First-principles data

Calculations on TlUF₆ (R3̄) with PBEsol+U yield a net magnetic moment μ of 0.12 μB/atom.